Q: What does r2SCAN give for ThFe3Co2 [P6/mmm]?
A: The cell volume per atom is 15 Å3/atom.

Q: What does r2SCAN give for CaHfO3 (calcium hafnium oxide) [Im-3]?
A: The cell volume per atom is 13 Å3/atom.